| Compound | Symmetry | Case | Theory | Mean ε_trans [%] |
|---|---|---|---|---|
| GaAlO3 | R3c | uniaxial strain ε = +1% along [1-100] | PBEsol | -0.272 |
| TaNbVN3 | P3m1 | uniaxial strain ε = -1.5% along [0001] | LDA | 0.288 |